Simulation summary

According to HSE06 on r2SCAN geometries, a Zn atom (bonded to 4 O at 1.92 to 2.08 Å) in amorphous InGaZnO<sub>4</sub> (quenched structure 7, no defects) (remark: such values missed their lab check; a learned potential made the glass) has a quadrupole coupling C_Q of ⁶⁷Zn of 17.9 MHz.

According to HSE06 on r2SCAN geometries, a Zn atom (bonded to 4 O; 3.44 Å from the defect) at an O vacancy holding two H (charge 0; as two H on metals; the missing O was bonded to 2 Ga and 2 Zn; nearest metals Ga at 1.9 Å, Zn at 2.3 Å, Zn at 2.7 Å, Zn at 3.0 Å and Ga at 3.0 Å) in amorphous ternary oxide containing gallium and zinc in a mole ratio of 1 to 1 (remark: such values missed their lab check; a learned potential made the glass) has a quadrupole coupling C_Q of ⁶⁷Zn of -17.7 MHz.